Simulation summary

Formula; System; Method; Remark; ¹⁷O quadrupolar coupling constant C_Q [MHz]
amorphous InGaZnO4; "O atom (bonded to 1 In, 1 Ga and 2 Zn; 3.55 Å from the defect) at interstitial H (charge -1; as H on metal; nearest metals Ga at 1.6 Å, Ga at 2.6 Å, In at 2.7 Å, Zn at 2.9 Å and Ga at 3.0 Å)"; LAK on r²SCAN geometries; "such values missed their lab check; a learned potential made the glass; usually not the lowest form at this charge"; 3.50